AsIn3Te4Zn (P1, triclinic) by HSE06 → wavenumber of the lowest-lying optical phonon at the Brillouin zone centre (negative if imaginary) 54.92 cm⁻¹